Simulation summary

Within HSE06, Ca2Si3O8 (C2/m) is found to have an average distance from the Ca site to its 6 nearest neighbors of 2.333 Å.

Ca4PbSeI2 (P2/m) was studied in r²SCAN, where its average distance from the Ca site to its 6 nearest neighbors equals 3.241 Å.